Simulation summary

Bi4O5Br2 (P21)
functional: r2SCAN meta-GGA
Bader partial charge averaged over Bi sites: 1.90 e
Bader partial charge averaged over O sites: -1.24 e
Bader partial charge averaged over Br sites: -0.71 e

ScCu4Zn (F-43m, no. 216)
functional: r2SCAN meta-GGA
Bader partial charge averaged over Sc sites: 1.60 e
Bader partial charge averaged over Cu sites: -0.39 e
Bader partial charge averaged over Zn sites: -0.04 e

CsIn2VCl6 (P21/c)
functional: r²SCAN+U+rVV10
Bader partial charge averaged over Cs sites: 0.86 e
Bader partial charge averaged over In sites: 0.80 e
Bader partial charge averaged over V sites: 1.75 e
Bader partial charge averaged over Cl sites: -0.70 e

Hf4CuInC2 (P-6m2, no. 187)
functional: r2SCAN meta-GGA
Bader partial charge averaged over Hf sites: 1.66 e
Bader partial charge averaged over Cu sites: -1.23 e
Bader partial charge averaged over In sites: -0.94 e
Bader partial charge averaged over C sites: -2.24 e

YMg2Cu3 (P63/mmc)
functional: r2SCAN meta-GGA
Bader partial charge averaged over Y sites: 1.60 e
Bader partial charge averaged over Mg sites: 1.47 e
Bader partial charge averaged over Cu sites: -1.51 e

MgBi2 (Cmcm, no. 63)
functional: r²SCAN+rVV10
Bader partial charge averaged over Mg sites: 1.45 e
Bader partial charge averaged over Bi sites: -0.73 e

Sr2TiPd4Sb3 (P-4m2, no. 115)
functional: r2SCAN meta-GGA
Bader partial charge averaged over Sr sites: 1.41 e
Bader partial charge averaged over Ti sites: 1.24 e
Bader partial charge averaged over Pd sites: -0.85 e
Bader partial charge averaged over Sb sites: -0.22 e

Y2RuPd (P4/mmm, no. 123)
functional: r2SCAN meta-GGA
Bader partial charge averaged over Y sites: 1.57 e
Bader partial charge averaged over Ru sites: -1.71 e
Bader partial charge averaged over Pd sites: -1.43 e

C10H10Cl6OZr (P-1, no. 2)
functional: r²SCAN+rVV10
Bader partial charge averaged over Zr sites: 2.49 e
Bader partial charge averaged over H sites: 0.09 e
Bader partial charge averaged over C sites: 0.09 e
Bader partial charge averaged over O sites: -1.28 e
Bader partial charge averaged over Cl sites: -0.51 e

Pd2PtAs (Cmcm, no. 63)
functional: r2SCAN meta-GGA
Bader partial charge averaged over Pd sites: 0.00 e
Bader partial charge averaged over Pt sites: -0.28 e
Bader partial charge averaged over As sites: 0.29 e

LaNi2Si2 (I4/mmm, no. 139)
functional: r2SCAN meta-GGA
Bader partial charge averaged over La sites: 1.53 e
Bader partial charge averaged over Ni sites: -0.51 e
Bader partial charge averaged over Si sites: -0.26 e

Ca3NiGa3 (C2/m)
functional: r2SCAN meta-GGA
Bader partial charge averaged over Ca sites: 1.34 e
Bader partial charge averaged over Ni sites: -0.93 e
Bader partial charge averaged over Ga sites: -1.03 e

KAg3F4 (Pm-3n, no. 223)
functional: r2SCAN meta-GGA
Bader partial charge averaged over K sites: 0.89 e
Bader partial charge averaged over Ag sites: 0.71 e
Bader partial charge averaged over F sites: -0.76 e

Ba2ZnSi2S7 (C2/c, no. 15)
functional: r²SCAN+rVV10
Bader partial charge averaged over Ba sites: 1.55 e
Bader partial charge averaged over Zn sites: 0.98 e
Bader partial charge averaged over Si sites: 2.69 e
Bader partial charge averaged over S sites: -1.35 e

Ba2LaNpS6 (P2_1/c, no. 14)
functional: r²SCAN+rVV10
Bader partial charge averaged over Ba sites: 1.52 e
Bader partial charge averaged over La sites: 1.90 e
Bader partial charge averaged over Np sites: 2.07 e
Bader partial charge averaged over S sites: -1.17 e

BaSrAg2Se2F2 (P4mm, no. 99)
functional: r2SCAN meta-GGA
Bader partial charge averaged over Ag sites: 0.24 e
Bader partial charge averaged over Ba sites: 1.58 e
Bader partial charge averaged over Sr sites: 1.65 e
Bader partial charge averaged over Se sites: -0.99 e
Bader partial charge averaged over F sites: -0.86 e

Sc4Cu3Zn (Pmmm, no. 47)
functional: r2SCAN meta-GGA
Bader partial charge averaged over Sc sites: 1.49 e
Bader partial charge averaged over Cu sites: -1.52 e
Bader partial charge averaged over Zn sites: -1.38 e

Ga4BiAs3 (Amm2, no. 38)
functional: r²SCAN+rVV10
Bader partial charge averaged over Ga sites: 0.64 e
Bader partial charge averaged over Bi sites: -0.36 e
Bader partial charge averaged over As sites: -0.73 e

C12H13N7O3 (P-1, no. 2)
functional: r²SCAN+rVV10
Bader partial charge averaged over C sites: 0.86 e
Bader partial charge averaged over H sites: 0.19 e
Bader partial charge averaged over O sites: -1.25 e
Bader partial charge averaged over N sites: -1.30 e

Sc2MgRh (Immm, no. 71)
functional: r2SCAN meta-GGA
Bader partial charge averaged over Sc sites: 1.19 e
Bader partial charge averaged over Rh sites: -3.18 e

Ba2MnNbO6 (C2/c)
functional: r²SCAN+U
Bader partial charge averaged over Ba sites: 1.59 e
Bader partial charge averaged over Mn sites: 1.84 e
Bader partial charge averaged over Nb sites: 2.79 e
Bader partial charge averaged over O sites: -1.30 e

Rb2Cd2TeO6 (C2/m, no. 12)
functional: r2SCAN meta-GGA
Bader partial charge averaged over Rb sites: 0.86 e
Bader partial charge averaged over Cd sites: 1.29 e
Bader partial charge averaged over Te sites: 3.32 e
Bader partial charge averaged over O sites: -1.27 e

VCr3Ir4 (I4/mmm, no. 139)
functional: r2SCAN meta-GGA
Bader partial charge averaged over V sites: 1.30 e
Bader partial charge averaged over Cr sites: 0.95 e
Bader partial charge averaged over Ir sites: -1.04 e

Y6PTe3Se2 (C2/m, no. 12)
functional: r²SCAN+rVV10
Bader partial charge averaged over Y sites: 1.67 e
Bader partial charge averaged over P sites: -2.38 e
Bader partial charge averaged over Te sites: -1.45 e
Bader partial charge averaged over Se sites: -1.65 e

PtSn (Pnma, no. 62)
functional: r2SCAN meta-GGA
Bader partial charge averaged over Pt sites: -0.89 e
Bader partial charge averaged over Sn sites: 0.89 e

GdBe13 (Fm-3c, no. 226)
functional: r2SCAN meta-GGA
Bader partial charge averaged over Gd sites: 1.45 e
Bader partial charge averaged over Be sites: -0.11 e

CeEuOS2 (P4/nmm, no. 129)
functional: r2SCAN meta-GGA
Bader partial charge averaged over Ce sites: 2.20 e
Bader partial charge averaged over Eu sites: 1.66 e
Bader partial charge averaged over O sites: -1.24 e
Bader partial charge averaged over S sites: -1.31 e

VMn3Ni12 (P4/mmm, no. 123)
functional: r2SCAN meta-GGA
Bader partial charge averaged over V sites: 1.16 e
Bader partial charge averaged over Mn sites: 0.69 e
Bader partial charge averaged over Ni sites: -0.27 e

Y4CoAu (P-1, no. 2)
functional: r2SCAN meta-GGA
Bader partial charge averaged over Y sites: 1.25 e
Bader partial charge averaged over Co sites: -2.35 e
Bader partial charge averaged over Au sites: -2.64 e

Rb3CmBr6 (P2_1/c, no. 14)
functional: r²SCAN+rVV10
Bader partial charge averaged over Rb sites: 0.85 e
mean net atomic charge of curium from Bader analysis: 1.95 e
Bader partial charge averaged over Br sites: -0.75 e

Au4InP10 (R3m, no. 160)
functional: r2SCAN meta-GGA
Bader partial charge averaged over Au sites: -0.19 e
Bader partial charge averaged over In sites: 0.95 e
Bader partial charge averaged over P sites: -0.02 e

K2TlPbBr6 (P21/c)
functional: r²SCAN+rVV10
Bader partial charge averaged over K sites: 0.86 e
Bader partial charge averaged over Tl sites: 0.86 e
Bader partial charge averaged over Pb sites: 1.19 e
Bader partial charge averaged over Br sites: -0.63 e